(101) face of α-cristobalite (SiO2) bearing 4.9 single silanols (≡Si–OH) per square nanometre, reaction O-InEt2* + NH3 → O-InEt(NH2)* + C2H6 (co-reactant's ligand exchange; following O-H* + InEt3 → O-InEt2* + C2H6; the grafted In is bonded to one O and one OH of the surface), 1.63 nm² surface cell by HSE06-D3(BJ)//r2SCAN+rVV10 → post-reaction slab LUMO (vs. vacuum, any volatile product removed) -1.22 eV